formula	symmetry	system	theory	result
Heusler HfCo$_2$Ga	-	-	SOGGA11	near-Fermi-level density of states (DOS, window half-width ≈ 0.4 eV) 0.621 states/eV per atom; spin polarization around the Fermi energy 30.16 %; highest spin moment of any atom 0.559 Bohr magnetons
orthorhombic TiWSi	Pnma	-	PBEsol	near-Fermi-level density of states (DOS, window half-width ≈ 0.4 eV) 0.468 states/eV per atom
trigonal Rh$_2$Pt	P$\bar{3}$m1	neutral vacant Pt site (VPt), 27-atom supercell	LDA	near-Fermi-level density of states (DOS, window half-width ≈ 0.4 eV) 1.487 states/eV per atom
AgGaSe2	C2/m	-	HSE06	near-Fermi-level density of states (DOS, window half-width ≈ 0.4 eV) 0.215 states/eV per atom
monoclinic Ca$_2$LaCu$_4$Si$_4$	C2/m	Mn-on-Cu substitution (MnCu) (3-fold site), substituted fraction x = 1/12	WC	near-Fermi-level density of states (DOS, window half-width ≈ 0.4 eV) 0.485 states/eV per atom; spin polarization around the Fermi energy -4.90 %; cell spin magnetic moment 3.298 Bohr magnetons; highest spin moment of any atom 3.310 Bohr magnetons
tetragonal MnAl	P4/mmm	In-on-Al substitution (InAl), substituted fraction x = 1/16	PBEsol	near-Fermi-level density of states (DOS, window half-width ≈ 0.4 eV) 0.594 states/eV per atom; spin polarization around the Fermi energy -40.64 %; cell spin magnetic moment 36.41 Bohr magnetons; highest spin moment of any atom 2.324 Bohr magnetons
hexagonal Co$_3$N	P6$_3$22	S-on-N substitution (SN), substituted fraction x = 1/6	r2SCAN+rVV10	near-Fermi-level density of states (DOS, window half-width ≈ 0.4 eV) 0.857 states/eV per atom; spin polarization around the Fermi energy -56.85 %; cell spin magnetic moment 21.68 Bohr magnetons; highest spin moment of any atom 1.363 Bohr magnetons
tetragonal Ba$_2$PdAu$_3$Zn$_4$	P$\bar{4}$m2	Ga-on-Au substitution (GaAu) (4-fold site), substituted fraction x = 1/12	PBEsol	near-Fermi-level density of states (DOS, window half-width ≈ 0.4 eV) 0.475 states/eV per atom
orthorhombic FeNi$_5$	Amm2	neutral vacant Fe site (VFe), 36-atom supercell	PBEsol	near-Fermi-level density of states (DOS, window half-width ≈ 0.4 eV) 1.232 states/eV per atom; spin polarization around the Fermi energy -59.20 %; cell spin magnetic moment 32.2 Bohr magnetons; highest spin moment of any atom 2.821 Bohr magnetons
trigonal Nb$_5$MoC$_3$N$_3$	P3m1	neutral C antisite on the N site (CN) (site 1 of 3), 48-atom supercell	GAM	near-Fermi-level density of states (DOS, window half-width ≈ 0.4 eV) 0.403 states/eV per atom
monoclinic Zr$_4$RuPt$_3$Ge$_4$	Pm	-	PBEsol	near-Fermi-level density of states (DOS, window half-width ≈ 0.4 eV) 0.532 states/eV per atom; E$_{mix}$ (ref. ZrRuGe and ZrPtGe, both Pnma) 3.680 meV atom⁻¹
monoclinic Ti$_4$Ni$_4$Ge$_3$Si	Pm	Au-on-Ni substitution (AuNi) (site 1 of 4), substituted fraction x = 1/8	optB88-vdW	near-Fermi-level density of states (DOS, window half-width ≈ 0.4 eV) 0.587 states/eV per atom
tetragonal TaPd$_2$Cu	I4/mmm	-	r2SCAN+D3(BJ)-ATM	near-Fermi-level density of states (DOS, window half-width ≈ 0.4 eV) 0.495 states/eV per atom
cubic CuAlGe	F$\bar{4}$3m	neutral Cu antisite on the Ge site (CuGe), 24-atom supercell	PBEsol	near-Fermi-level density of states (DOS, window half-width ≈ 0.4 eV) 0.288 states/eV per atom
rhombohedral SrCa$_2$Zn$_2$Ga$_2$	R$\bar{3}$m	neutral Zn antisite on the Ga site (ZnGa), 28-atom supercell	PBEsol	near-Fermi-level density of states (DOS, window half-width ≈ 0.4 eV) 0.498 states/eV per atom
tetragonal TiNbNi$_2$Si$_4$	P4mm	-	PBEsol	near-Fermi-level density of states (DOS, window half-width ≈ 0.4 eV) 0.642 states/eV per atom
hexagonal Hf$_3$Cu$_4$Si$_2$	P$\bar{6}$2m	-	HSE06	near-Fermi-level density of states (DOS, window half-width ≈ 0.4 eV) 0.257 states/eV per atom
monoclinic Sr$_3$Pt$_7$Au$_2$	C2/m	-	HISS	near-Fermi-level density of states (DOS, window half-width ≈ 0.4 eV) 0.393 states/eV per atom
cubic NiBi$_2$	Pa$\bar{3}$	As-on-Bi substitution (AsBi), substituted fraction x = 1/16	HSE06	near-Fermi-level density of states (DOS, window half-width ≈ 0.4 eV) 0.375 states/eV per atom
tetragonal Ni$_2$ZrGe$_2$	I4/mmm	Zn-on-Ge substitution (ZnGe), substituted fraction x = 1/10	HSE06	near-Fermi-level density of states (DOS, window half-width ≈ 0.4 eV) 0.440 states/eV per atom
orthorhombic HfNbTi$_2$O$_8$	Pmm2	N-on-O substitution (NO) (site 8 of 8), substituted fraction x = 1/16	r2SCAN+D3(BJ)	near-Fermi-level density of states (DOS, window half-width ≈ 0.4 eV) 0.204 states/eV per atom
trigonal Ti$_3$MoAl$_2$	P$\bar{3}$m1	-	rev-vdW-DF2	near-Fermi-level density of states (DOS, window half-width ≈ 0.4 eV) 0.609 states/eV per atom
tetragonal PtPd$_{12}$Bi$_3$	P4/mmm	neutral vacant Pd site (VPd) (site 1 of 5), 32-atom supercell	PBEsol	near-Fermi-level density of states (DOS, window half-width ≈ 0.4 eV) 0.768 states/eV per atom
tetragonal ScPt$_{12}$Sn$_3$	P4/mmm	neutral vacant Sn site (VSn) (site 2 of 2), 32-atom supercell	HISS	near-Fermi-level density of states (DOS, window half-width ≈ 0.4 eV) 0.452 states/eV per atom